DFT results

Calculations on chalcopyrite CuBS$_{2}$ (+2.25% (100) biaxial strain, out-of-plane dimension fixed) with r2SCAN-L yield an E(ε) − E(0) of 10.70 meV atom⁻¹ and a direction-averaged in-plane stress σ$_{ip}$ (positive for tension) of 5.449 GPa.
With PBEsol+D3(BJ), we obtain for Ag2CuSbSe4 (space group I-42m) a density of states N(E) averaged over approximately E$_{F}$ ± 0.2 eV of 0.268 states/eV per atom.
With rev-vdW-DF2, we obtain for SnBiSe3 (space group R-3) (remark: without LO-TO splitting) an ω$_{max}$(Γ) of 218 1/cm.
Calculations on ZnIrBa$_{2}$O$_{6}$ (space group Fm$\bar{3}$m) (-1% biaxial strain parallel to (001)) with HSE06 (remark: not the ground state) yield a magnetic moment per atom of 0.3 μ_B/atom.
Calculations on GeSi9C2 (space group Pmm2) with PET-MAD-S 1.6 (machine-learned potential) yield a Debye temperature from elastic constants of 637.3 K.
With HSE06, we obtain for YCdCsF$_{6}$ (space group P312) a conduction-band effective mass of 0.63 m0.
Calculations on Al$_{2}$SnFe$_{3}$ (space group P4/mmm) with PET-OMat-S (machine-learned potential) yield a formation enthalpy of -0.1 eV atom⁻¹.
Calculations on LaPdGe2Si (space group I4mm) (+1% biaxial strain in the (100) plane) with HISS yield a computed band-gap energy of 0.0 eV.
With PET-OMAD-S (machine-learned potential), we obtain for In$_{3}$Au$_{6}$Nb$_{2}$Ta (space group Cmmm) a formation enthalpy of -0.1 eV atom⁻¹.
Calculations on RhNaS$_{2}$ (space group P$\bar{3}$m1) (+2% [11$\bar{2}$0] uniaxial strain) with PBEsol (remark: without LO-TO splitting) yield an ω$_{max}$(Γ) of 327 1/cm.
Calculations on Sn$_{3}$InBa$_{2}$ (space group Cm) with HSEsol yield a computed band-gap energy of 0.0 eV.
Calculations on AlNaRb$_{2}$F$_{6}$ (space group Fm$\bar{3}$m) (using the K$_{2}$NaAlF$_{6}$ cell parameters) with PBEsol yield a conduction-band effective mass of 0.48 m0.
Calculations on Si3Ge2Sn (space group P3m1) with r2SCAN yield a V/N of 23 A^3/atom.
With r2SCAN, we obtain for RuCoNiAl3 (space group P3m1) a density of states N(E) averaged over approximately E$_{F}$ ± 0.2 eV of 0.435 states/eV per atom, a Drude plasma energy ħω_p averaged over directions of 4.187 eV, an intraband plasma frequency ω$_{p}$ (E ∥ ab) of 4.194 eV, a c-axis unscreened plasma energy of 4.173 eV, a ρ × λ (directional average) of 15.14 10⁻¹⁶ Ω m² and a basal-plane resistivity scaling figure of merit (ρ$_{0λ}$) of 14.65 10⁻¹⁶ Ω m².
With PBEsol, we obtain for SrBa$_{3}$O$_{4}$ (space group Cmmm) a static dielectric constant ε$_{0}$ of 117.
With PBEsol+D3, we obtain for In2S3 (space group R-3c) a computed minimum vertical band gap of 0.608 eV. In the lab, In2S3 (β, tetragonal, spinel type, I41/amd) shows a smallest direct gap of 2.03 eV.
With PBEsol, we obtain for HfAuZnIn (space group F-43m) a density of states N(E) averaged over approximately E$_{F}$ ± 0.2 eV of 0.301 states/eV per atom, a G$_{VRH}$ of 25.74 GPa, a Hill-averaged Young's modulus of 72.18 GPa, a c$_{11}$ of 139.1 GPa, a c$_{12}$ of 114.4 GPa and a c$_{44}$ of 41.90 GPa.
Calculations on KTlH2Br4 (space group I422) (on the lattice of KTlH2Cl4) with HSE06 yield a computed minimum vertical band gap of 4.352 eV.
Calculations on PbFe$_{2}$Ca$_{3}$O$_{9}$ (space group P$\bar{3}$m1) with PBEsol yield a bulk modulus K of 83 GPa.
Calculations on zircon-type VLuO$_{4}$ (space group I4$_{1}$/amd) with r2SCAN yield a wavenumber of the lowest-lying optical phonon at the Brillouin zone centre (negative if imaginary) of 94.55 1/cm, a directionally averaged lattice thermal conductivity κ$_{L}$ at 300 K of 7.181 W/m·K, a phonon thermal conductivity perpendicular to the c-axis at 300 K of 6.883 W/m·K, a κ$_{L}$ along the c axis at 300 K of 7.779 W/m·K and a direction-averaged lattice contribution to the thermal conductivity at 300 K with every element isotopically pure of 7.188 W/m·K. When it is measured, the thermal conductivity is 9.77 W/(m K) (zircon type, along c).
Calculations on RbTaOI2Br2 (space group C2) with rSCAN (remark: doubtful: it includes the strain energy of another functional's geometry) yield a RbTaOBr$_{4}$–RbTaOI$_{4}$ mixing energy (C2 endmembers as reference) of -0.155 meV atom⁻¹.
Calculations on PbFe$_{3}$ (space group P6$_{3}$/mmc) with PBEsol yield a formation enthalpy of 0.3 eV atom⁻¹.
With PBEsol+D3, we obtain for cubic CdF$_{2}$ (-2.25% [111] uniaxial strain) an E(ε) − E(0) of 1.717 meV atom⁻¹ and a σ (uniaxial, tension positive) of -1.917 GPa.
With r2SCAN, we obtain for Co$_{2}$LaB$_{2}$ (space group I4/mmm) (-3% biaxial strain parallel to (001)) a density of states N(E) averaged over approximately E$_{F}$ ± 0.2 eV of 0.453 states/eV per atom, a Drude plasma energy ħω_p averaged over directions of 3.950 eV, an intraband plasma frequency ω$_{p}$ (E ∥ ab) of 3.784 eV, a c-axis unscreened plasma energy of 4.263 eV, a ρ × λ (directional average) of 13.40 10⁻¹⁶ Ω m² and a basal-plane resistivity scaling figure of merit (ρ$_{0λ}$) of 14.16 10⁻¹⁶ Ω m².